Calculated properties

We ran PBEsol on r2SCAN+rVV10 geometries on Zn-substituted SrHfO3 perovskite (1 Zn replacing Hf, 1 O vacancy, 8-f.u. cell) (most stable configuration found, fully relaxed, P1 symmetry, pseudocubic a ≤ b ≤ c) (remark: not checked against measurements) and found that its mean Born effective charge Z*_aa of Zn is 1.51 e, its average Z*_bb(Zn) is 2.75 e, its site-averaged BEC of Zn along c is 2.77 e, its mean Born effective charge Z*_aa of O is -2.56 e, its average Z*_bb(O) is -2.66 e and its site-averaged BEC of O along c is -2.67 e.
We ran harmonic transition-state theory on r2SCAN+rVV10//rev-vdW-DF2 on the reaction ScCp3* → Sc(cyclo[CCHCHCHCH])Cp2* + H* on Al/Sc-terminated Al3Sc(111) precovered with 6.9 CH3 per nm² (2.03 nm² cell) (remark: the same calculation in rev-vdW-DF2 missed its lab check on clean surfaces' barriers; the surface itself rearranges; the layer rearranges into a higher form than its reference, and a lower one may exist; may be too fast, as any rise to the separated fragments isn't counted) and found that its 200 °C forward rate constant, log10(k/s⁻¹) is -0.4, its 300 °C forward rate constant, log10(k/s⁻¹) is 1.7, its 400 °C forward rate constant, log10(k/s⁻¹) is 3.2 and its base-10 logarithm of the reaction probability per incident gas molecule at 300 °C, if not blocked by the layer is -10.6.
When the point defect Pt(i) in ordered In0.125Al0.875N [Cm, monoclinic] (ordered alloy) is calculated with DD-RSH-CAM (remark: a lower state may be missing; this method missed its lab check on levels), the zero-phonon line for electron capture in charge state +1 is 3.37 eV, the lattice relaxation energy for electron capture by the +1 charge state is 1.13 eV, the mean phonon energy E_ph for capture of an electron by the +1 charge state is 58 meV, the configuration-coordinate crossing-point barrier for electron capture by the +1 charge state is 1.12 eV, the emission maximum assuming radiative electron capture by a center of charge +1 is 2.25 eV and the 300 K emission peak width (FWHM) for capture of a CBM electron by the +1 charge state is 0.67 eV.
We ran r2SCAN on r2SCAN+rVV10 geometries on a surface Ti atom (bonded to 5 O, and to N of the adsorbate; 1.5 Å below the adsorbate-free surface's top heavy atom; one of 2 alike) beside the adsorbed product of the step O-H* + Zr(NMe2)4 → O-Zr(NMe2)3* + HNMe2 on hydroxylated anatase TiO2(001), with 4.7 terminal OH per nm² (coverage 0.78 per nm²) (remark: the real surface's full reconstruction is left out; the product may have lower forms) and found that its Bader charge on Ti in the ground state is 2.30 e and its spread of initial-state Ti 2p3/2 binding-energy shifts over like sites (maximum minus minimum) is 0.24 eV.
We ran DFT (r2SCAN) on HfC [Fm-3m] (in tension along [100], other stresses relaxed) (remark: past the first instability in r2SCAN) and found that its lateral strain ε_lat normal to the plane containing the load axis and [010] at 10% longitudinal tensile strain is -1.4 %, its lateral strain ε_lat normal to the plane containing the load axis and [010] at 12.5% longitudinal tensile strain is -1.7 %, its lateral strain ε_lat normal to the plane containing the load axis and [010] at 15% longitudinal tensile strain is -2.0 %, its lateral strain ε_lat normal to the plane containing the load axis and [010] at 17.5% longitudinal tensile strain is -2.2 %, its lateral strain ε_lat normal to the plane containing the load axis and [010] at 20% longitudinal tensile strain is -2.4 % and its lateral strain ε_lat normal to the plane containing the load axis and [010] at 22.5% longitudinal tensile strain is -2.5 %.
We ran DD-r2SCAN on the Al(Ga)-N(i) complex in GaN (most favourable atomic arrangement for each defect charge) (remark: not checked against measurements) and found that its lowest eigenvalue of the elastic dipole tensor in charge state +1, with the Fermi level at the VBM (positive for lattice expansion) is 10.0 eV, its median eigenvalue of P_ij for q = +1 and E_F = E_v (positive = lattice expansion) is 12.0 eV and its largest principal elastic dipole component, q = +1, Fermi level referenced to and set at the VBM (positive sign for lattice dilation) is 20.1 eV.
We ran DFT (r2SCAN) on an In atom (with a share of the trapped electrons; neighbours O at 2.13, 2.16 and 2.18 Å; nearest metal Zn at 2.53 Å; 2.2 Å from the defect) at an O vacancy holding one H (charge -1; as H on metal; the missing O was bonded to 2 In and 2 Zn; nearest metals Zn at 2.1 Å, In at 2.2 Å, In at 2.3 Å, Zn at 2.8 Å and Zn at 3.0 Å) in amorphous indium zinc oxide with an atomic In:Zn ratio of 1:3 (remark: a learned potential made the glass; it may ionize in a larger cell; metals trap two of the electrons, and in HSE06 such forms are almost never as stable as charge +1) and found that its s-electron gain inside the atomic sphere vs. the same atom with no defect is 0.21.
When V_O with SH added, near the amorphous SiO2/amorphous InGaZnO4 interface (depth in a-InGaZnO4 = 0.8 Å, relative to interface 1) is calculated with DFT (r2SCAN) (remark: one site in one model; shallow levels aren't counted; the passivant doesn't stay bonded at the defect; includes a wider rearrangement of the stack; a more oxidized form may be more stable), the preferred charge state for a Fermi level at the valence band top of amorphous InGaZnO4 is 6 e and the equilibrium charge state at E_F = E_C in a-InGaZnO4 is 1 e.
When a gain peak (mostly the Si-H stretch of SiH bonded to two N and O) in the infrared difference spectrum (after less before, reacting groups only, field normal to the surface, 20 cm-1 line width) of the step Hf-O-H* + SiH(NMe2)3 → Hf-O-SiH(NMe2)2* + HNMe2 (earlier: HfCl4 binds at O-H and loses Cl as HCl, then H2O replaces the grafted group's Cl with OH, releasing HCl (three times)) on hydroxylated α-cristobalite SiO2(101) (single silanols, 4.9 OH/nm²) (1.6 nm² supercell) is calculated with r2SCAN+rVV10 (remark: such values missed their lab check in r2SCAN+rVV10; the product may have lower forms), the harmonic frequency is 2223 cm^-1.
When the oxidation of the Si-Si bond in the silicon cluster model SiHF2-SiH3 by aqueous H2O2/NH3 (3 additional explicit water molecules, 1 M preassociated etchant, stepwise oxidation) is calculated with LC-ωPBE-D3(BJ)/SMD//B3LYP-D4 (remark: this method missed its lab check), the free energy of activation ΔG_act (25 °C, max. rise from reactants or any prior minimum) is 49.0 kJ/mol and the log10 of the Eyring rate constant per bond (s⁻¹) at 25 °C and 1 M preassociated etchant is 4.2.
When Be on Ga's site next to C on O's site in beta-Ga2O3 [C2/m] (charge +1, at a 4-fold site of Ga, 4-fold site of Ga and a 3-fold site of O, C1 symmetry, local vibrational mode: the 3rd highest of 3, shared by the defect's Be and C) is calculated with DFT (r2SCAN) (remark: its lab check passed, but had no case like this), the harmonic vibrational frequency is 1011 cm^-1, the harmonic wavenumber ν̃ with the defect's carbon-12 atom replaced by carbon-13 is 1003 cm^-1 and the ¹⁸O-labelled mode wavenumber in the harmonic approximation (label replacing one ¹⁶O at 1.55 Å from the Be of the defect) is 1004 cm^-1.
We ran DFT-PBEsol on the band of the Mo-O stretch of O bonded to Ga and Mo (the higher in wavenumber of 2 such; one mode per cell) at the reacting site after the step O-MoO2Cl* + H2O → O-MoO2(OH)* + HCl (earlier: MoO2Cl2 binds at O-H and loses Cl as HCl) on amorphous InGaZnO4 with 6.9 OH per nm² (1.2 nm² cell) (remark: one small patch, and a learned potential made the glass; the product may have lower forms) and found that its d_avg of the bonds involved in the stretching mode is 1.740 Å.
When Si3H8* → SiH3SiH2SiH2* + H* on Cl-precovered, Si-terminated NbSi2(10-12) (9.1 Cl/nm²) (1.53 nm² surface supercell) is calculated with rev-vdW-DF2 (remark: this method missed its lab check on clean surfaces' barriers; the layer has a lower arrangement that the search missed; the surface itself rearranges; the layer rearranges into a higher form than its reference, and a lower one may exist; the search may have missed a lower arrangement of the layer; may include a further rebuilding of the surface; the barrier may be far too high, as the top wasn't joined to the reactant; getting through the layer probably has a higher barrier; no saddle, as the path falls straight to the products; further bonds break past the saddle), the apparent barrier along the proposed path, referenced to the gas-phase reactant is 0.17 eV.
We ran DFT (r2SCAN) on silicon grain-boundary diffusion along the CSL Σ5 (310)[001] symmetric tilt boundary in face-centred cubic aluminum (remark: this method missed its lab check) and found that its diffusion barrier of the Si_AlV_Al pair along [001] is 0.53 eV, its diffusion barrier of the Si_AlV_Al pair along [1-30] is 0.73 eV, its Si interstitial(cy) migration barrier along [001] is 0.39 eV and its Si interstitial(cy) migration barrier along [1-30] is 0.83 eV.
When a rutile TiO2 supercell (16 formula units) with 1 Be and 2 Sb substituting for Ti atoms (most stable configuration found, cell and ions fully relaxed, P1 symmetry, ideal rutile axes (a ≤ b)) is calculated with r2SCAN+rVV10 (remark: not checked against measurements; the rutile cell is partly reconstructed; the rutile cell can't hold a distortion that may lower it; the cell is polar, so this may be a frozen ferroelectric's response; undoped rutile TiO2 comes out much too soft; includes local shifts around the defects), the P_ion (formal charges) is 10.9 μC cm⁻².
When the point defect Tc(C) in cubic diamond (C) (charge 0, spin 1/2, about D2d symmetry, nucleus: C with 4 C at 1.50 to 1.56 Å, 2.59 Å from the atom with the most spin, mean of 8 alike) is calculated with DD-PBE0 on HSE06 geometries, the carbon-13 contact hyperfine coupling is 8.65 MHz, the dipolar ¹³C hyperfine coupling constant T (A∥ = a_iso + 2T) is 1.42 MHz and the spin-up minus spin-down electron count in the atom's Voronoi cell is 0.007 electrons.
When w-BeO:Zn with Zn at 25% of cation sites (zero stress, single Be36Zn12O48 SQS, lowest-energy unconstrained switching path found, 48 f.u. reversed) is calculated with r2SCAN+rVV10, the transition-state cell volume normalized per cation site is 16.22 Å3, the c/a ratio in the transition-state geometry is 1.661 and the theoretical E_g (at the transition state) is 4.5 eV.
When In interstitial in a-W39Si23N38 (relaxed from the largest voids, site-averaged) is calculated with DFT (r2SCAN) (remark: a learned potential made the glass), the QTAIM charge of In at the equilibrium position is 0.84 e, the V_B(In), relaxed site is 17.1 Å3, the In magmom, relaxed site is 0 μB and the distance from In to its nearest neighbor at rest is 2.21 Å.
We ran B2GP-PLYP-D3(BJ)//ωB97X-D3(BJ) on the gas-phase dissociative electron attachment e⁻ + PCl2(NiPr2) → PCl(NiPr2) + Cl⁻ (remark: not checked against measurements) and found that its thermochemical onset at 0 K is -0.06 eV.
When Ge on Si's site next to Te on Si's site in diamond cubic Si [Fd-3m] (charge +1, spin 1/2, about C3v symmetry, nucleus: Si with 4 Si at 2.35 to 2.36 Å, 10.06 Å from the atom with the most spin, mean of 3 alike) is calculated with DD-PBE0 on HSE06 geometries (remark: probably depends on the cell's size; sensitive to the k-mesh), the spin-up minus spin-down electron count in the atom's Voronoi cell is 0.005 electrons.
When a short-circuited Mo(110)/ZrO2(001)/Mo(110) capacitor with a polar Pca2_1 film (8 cation planes thick, bcc Mo strained to fit the film, abrupt single-domain model, polarization counted from cubic fluorite, with 1 O added for each outermost cation at its top interface, polarized toward the top interface, planes counted from the interface that the polarization points away from) is calculated with r2SCAN+rVV10 (remark: not checked against measurements), the average Bader charge of the cations in cation plane 1 is 2.45 e, the average Bader charge of the cations in cation plane 2 is 2.68 e, the average Bader charge of the cations in cation plane 3 is 2.68 e, the average Bader charge of the cations in cation plane 4 is 2.68 e, the average Bader charge of the cations in cation plane 5 is 2.68 e and the average Bader charge of the cations in cation plane 6 is 2.68 e.
We ran DFT-PBEsol on randomly placed S atoms on Mo sites in Mo [Im-3m, cubic] (N_defects/N_sites = 12.0/100) and found that its typical nearest-neighbour S–S separation is 3.13 Å, its typical shortest S–Mo distance for each S atom is 2.41 Å and its typical nearest-neighbour Mo–Mo separation is 2.64 Å.
When Ge/Sn co-substituted Pca2₁ ZrO2 (Ge on 6.25% of cation sites, Sn on 6.25% of cation sites) (zero pressure, one Zr28Ge2Sn2O64 SQS) is calculated with DFT-PBEsol, the average low-frequency dielectric constant at constant strain is 29.5, the static dielectric tensor component ε_11 at fixed strain, with 1 along the long axis a is 20.9, the static relative permittivity ε_r along the b axis at constant strain is 31.3 and the static dielectric constant parallel to the polarization axis c at constant strain is 36.3.
We ran harmonic transition-state theory on optB88-vdW//rev-vdW-DF2 on the reaction Ru(CH2CHCHCH2)(PhEt)* → Ru(CH2CHCHCH2)* + PhEt* on Ru(0001) precovered with 5.0 O per nm² (1.59 nm² cell, PhEt: ethylbenzene) (remark: the same calculation in rev-vdW-DF2 missed its lab check on clean surfaces' barriers; may be too fast, as any rise to the separated fragments isn't counted) and found that its base-10 logarithm of the reaction probability per incident gas molecule at 300 °C, if not blocked by the layer is 0.0.